We ran DD-PBE0 on HSE06 geometries on a defect pair of an Al substitutional and an O substitutional in cubic diamond (carbon) (charge -2, spin 1/2, about C1 symmetry, nucleus: C with 3 C at 1.47 to 1.54 Å and 1 Al at 2.21 Å, 2.92 Å from the atom with the most spin) and found that its isotropic ¹³C hyperfine coupling a is 31.9 MHz, its axial ¹³C hyperfine coupling b (A∥ = a + 2b) is 5.43 MHz and its net spin on the atom (in its Voronoi cell) is 0.044 electrons. We ran PBEsol on HSE06 geometries on Si-site In in 4H-silicon carbide (4H polytype, charge 0, spin 1/2, on the hexagonal site of Si, about C1 symmetry, nucleus: C with 4 Si at 1.88 to 1.89 Å, 6.39 Å from the atom with the most spin) and found that its isotropic ¹³C hyperfine coupling a is 4.96 MHz, its axial ¹³C hyperfine coupling b (A∥ = a + 2b) is 7.37 MHz and its net spin on the atom (in its Voronoi cell) is 0.066 electrons.